Calculated properties

hexagonal Tl$_{3}$OAt [P6$_{3}$/mmc, #194] was studied in r2SCAN, where its a-axis length equals 7.389 Å and its lattice constant c equals 6.488 Å. ZrAlMoN3 [I4mm] was studied in r2SCAN, where its a-axis length equals 3.061 Å and its lattice constant c equals 13.14 Å. Mn incorporated on the Ni sublattice (next to 6 Te) in trigonal Ni$_{2}$SbTe$_{3}$ [P-3m1, #164] (sublattice concentration 1/12) was studied in r2SCAN, where its a-axis length equals 7.781 Å, its lattice constant c equals 5.316 Å, its average nearest-neighbor distance at the 6-coordinate dopant site equals 2.776 Å and its relative change in mean atomic volume equals 1.816 %. Cl incorporated on the Se sublattice (next to 2 Mn and 3 Ni) in a sheet of NiCoMnSe$_{3}$ (sublattice concentration 1/18) was studied in r2SCAN (remark: doubtful), where its a-axis length equals 3.526 Å, its b lattice parameter equals 10.60 Å, its out-of-plane distance between the outermost atoms equals 3.873 Å, its average nearest-neighbor distance at the 5-coordinate dopant site equals 2.841 Å and its change in the in-plane area per atom equals -0.215 %. Within r²SCAN+rVV10, orthorhombic CoSeBr [Pmmn, #59] is found to have an a-axis length of 3.470 Å, a b lattice parameter of 4.707 Å, a lattice constant c of 7.690 Å, a crystal density of 5.758 g/cc, a mean nearest-neighbor separation of 2.361 Å and an average interlayer spacing of 7.690 Å. Within r2SCAN, tetragonal CoMnV$_{6}$ [P4/mmm, #123] is found to have an a-axis length of 4.107 Å and a lattice constant c of 5.804 Å. Within PBEsol, AgCuF3 [Pnma] is found to have an a-axis length of 5.542 Å, a b lattice parameter of 7.886 Å, a lattice constant c of 5.523 Å, a crystal density of 6.284 g/cc and a mean nearest-neighbor separation of 2.085 Å. A film with its surfaces parallel to the (110) planes of Ir$_{8}$Ru (≈12-Å-thick layer, film plane {100} in the underlying cubic frame) was studied in PBEsol, where its a-axis length equals 3.822 Å, its b lattice parameter equals 11.47 Å, its mean nearest-neighbor separation equals 2.642 Å and its out-of-plane distance between the outermost atoms equals 9.374 Å. MoCo2 [P63/mmc] was studied in PBEsol, where its a-axis length equals 4.612 Å, its lattice constant c equals 7.535 Å, its crystal density equals 10.23 g/cc, its mean nearest-neighbor separation equals 2.419 Å and its smallest interatomic separation equals 2.278 Å. trigonal ZnHgCd$_{4}$Se$_{6}$ [P3m1, #156] was studied in r2SCAN, where its a-axis length equals 4.282 Å and its lattice constant c equals 21.12 Å. Within r2SCAN, As incorporated on the S sublattice (site 1 of 3) in hexagonal gallium(III) sulfide (sublattice concentration 1/18) is found to have an a-axis length of 6.490 Å, a lattice constant c of 18.20 Å, an average nearest-neighbor distance at the 3-coordinate dopant site of 2.420 Å and a relative change in mean atomic volume of 0.596 %. In incorporated on the Bi sublattice (next to 8 Bi and 4 Sr) in tetragonal ordered Sr$_{0.5}$Ca$_{0.5}$Bi$_{3}$ [P4/mmm, #123] (sublattice concentration 1/24) was studied in r2SCAN, where its a-axis length equals 4.977 Å, its lattice constant c equals 10.13 Å, its average nearest-neighbor distance at the 12-coordinate dopant site equals 3.545 Å and its relative change in mean atomic volume equals -0.387 %. Within HSE06, tetragonal Na$_{5}$HCl$_{4}$ [I4/mmm, #139] is found to have an a-axis length of 3.945 Å, a lattice constant c of 27.53 Å, a crystal density of 1.998 g/cc, a mean nearest-neighbor separation of 2.668 Å and a smallest interatomic separation of 2.515 Å. rhombohedral AlRu$_{4}$TaTi$_{2}$ [R3m, #160] was studied in r2SCAN, where its a-axis length equals 4.342 Å and its lattice constant c equals 21.32 Å. Rh substituting for Co in LaCoAl [Pbcm] (1 in 8) was studied in r2SCAN, where its a-axis length equals 5.688 Å, its b lattice parameter equals 7.736 Å, its lattice constant c equals 5.452 Å, its average nearest-neighbor distance at the 11-coordinate dopant site equals 2.926 Å and its relative change in mean atomic volume equals 1.109 %. Within r2SCAN, cubic ordered Hf$_{0.75}$Ti$_{0.25}$O$_{2}$ [P-43m, #215] is found to have an a-axis length of 5.029 Å. Pt substituting for Al (site 1 of 3) in MoAl5 [P6322] (1 in 30) was studied in PBEsol, where its a-axis length equals 4.909 Å, its lattice constant c equals 8.713 Å, its average nearest-neighbor distance at the 12-coordinate dopant site equals 2.780 Å and its relative change in mean atomic volume equals -0.009 %. Within r2SCAN, V substituting for Hf in ScHf2N3 [P-3m1] (1 in 8) is found to have an a-axis length of 3.179 Å, a lattice constant c of 7.790 Å, an average nearest-neighbor distance at the 6-coordinate dopant site of 2.249 Å and a relative change in mean atomic volume of -1.252 %. B incorporated on the Si sublattice in zinc metasilicate ilmenite (sublattice concentration 1/8) was studied in r2SCAN, where its a-axis length equals 4.744 Å, its lattice constant c equals 13.80 Å, its average nearest-neighbor distance at the 6-coordinate dopant site equals 2.046 Å and its relative change in mean atomic volume equals 0.005 %. Within r2SCAN, hexagonal GaTi$_{3}$N$_{2}$ [P6$_{3}$/mmc, #194] is found to have an a-axis length of 2.999 Å and a lattice constant c of 18.11 Å. MgCdZn2O4 [I-42m] was studied in r2SCAN, where its a-axis length equals 4.726 Å and its lattice constant c equals 9.201 Å. P incorporated on the O sublattice (next to 2 Pb) in orthorhombic potassium plumbate [Cmc2$_{1}$, #36] (sublattice concentration 1/18) was studied in HSE06, where its a-axis length equals 10.96 Å, its b lattice parameter equals 7.125 Å, its lattice constant c equals 6.083 Å, its average nearest-neighbor distance at the 2-coordinate dopant site equals 2.609 Å and its relative change in mean atomic volume equals 5.390 %. Within r2SCAN, In incorporated on the Al sublattice in cubic AlV$_{3}$ [Pm-3n, #223] (25% In-doped) is found to have an a-axis length of 4.828 Å, an average nearest-neighbor distance at the 12-coordinate dopant site of 2.800 Å and a relative change in mean atomic volume of 2.843 %. Within PBEsol, monoclinic SnGe$_{13}$ [Cm, #8] is found to have an a-axis length of 7.037 Å, a b lattice parameter of 4.062 Å and a lattice constant c of 23.31 Å.